According to r2SCAN with half a core hole, the mean spectrum of 8 random O atoms in InGaZnO4 in a low-density amorphous state at 5.24 g/cm³ (defect-free quenched configuration #3, spectral broadening 1 eV, measured ZnO peak used as the energy calibration standard) (remark: not checked against measurements; a learned potential made the glass) has an absorption cross-section at the only O K-edge peak of 0.99 Mb.